PBEsol gives interstitial N next to a vacancy of Si in TiSi2 [Cmcm] (vacancy on the 4c Si site whose nearest neighbor is Si at 2.38 Å) (remark: not checked against measurements) a formation energy relative to that of N's most stable site (extreme Ti-rich limit, where a native defect costs no energy) of 0.00 eV, a formation energy relative to that of N's most stable site (extreme Si-rich limit, where a native defect costs no energy) of 1.78 eV and a formation energy relative to that of N's most stable site (chemical potentials midway between their two extremes) of 0.08 eV.
r2SCAN predicts that interstitial N in CuAl [C2/m] (cell with β = 125°) (remark: not checked against measurements; a lower pair with a displaced host atom isn't counted) has a formation energy relative to that of N's most stable site (extreme Cu-rich limit, where a native defect costs no energy) of 0.05 eV and a formation energy relative to that of N's most stable site (chemical potentials midway between their two extremes) of 0.27 eV.